monoclinic HfPtS4 [P2/m] | GW (G₀W₀@PBE) | theoretical VBM–CBM gap 1.41 eV
MoReTe4 [P-6m2] | TPSS | theoretical VBM–CBM gap 0.00 eV